At the HSE06 on r²SCAN geometries level, an In atom (bonded to 6 O; 3.62 Å from the defect) at interstitial H (charge -1; as H on metal; nearest metals Zn at 1.7 Å, Ga at 1.7 Å, Ga at 3.1 Å, In at 3.4 Å and In at 3.4 Å) in InGaZnO4 in the amorphous state (remark: such values missed their lab check, which had only other elements; a learned potential made the glass; usually not the lowest form at this charge; includes a lasting rearrangement of the glass) shows a ¹¹⁵In quadrupole coupling C_Q (eQV_zz/h) of 209 MHz.